Calculated properties

Ca3SnSe4 (R-3m), wavelength: 193 by HSE06 with independent particles, at long wavelengths => long-wave refractive index by independent particles on HSE06's bands 2.58, long-wave birefringence by independent particles on HSE06's bands 0.009